CrV₃(PO₄)₆ [#146] by r2SCAN+U → electron mass m* in the basal (ab) plane 8.7 m_0, me* along c 8.6 m_0